First-principles data

Calculations on neutral antisite Al on the P sublattice (next to 1 Al and 3 In) in In₂Al₃P₄Sb (Cm) (30-atom cell, from the pure elements) with HSE06 (remark: doubtful: it includes the strain energy of another functional's geometry) yield an energy of formation of 3.53 eV.